First-principles data

compound	symmetry	system	method	remark	highest phonon wavenumber at q = 0 (without LO–TO splitting) [1/cm]
HfNiCuIn	F-43m, no. 216	-	LDA	without LO-TO splitting	187
CdAlSbSe	R3m	-3% biaxial strain in the (0001) plane, other dimensions held	MACE-MPA-0+D3(BJ) (machine-learned potential)	without LO-TO splitting	355
La2InSn3Al4	Amm2, no. 38	in the unit cell of La2InGa3Al4	PBEsol	without LO-TO splitting	366
Hf2ZrS4Se2	Cm	-	r²SCAN+D3(BJ)	without LO-TO splitting	315